When PtAgCu3 (Cm, No. 8) is calculated with PET-OMat-S (machine-learned potential), the bulk modulus is 144 GPa.
We ran PET-MAD-S 1.6 (machine-learned potential) on Ca2AsCl (P3m1) and found that its bulk modulus is 36 GPa.